According to PET-MAD-S 1.6 (machine-learned potential), orthorhombic Hf₃Ti₂In (space group Cmmm) (under an applied pressure of 3 GPa) has a volume of 20 Å³ per atom.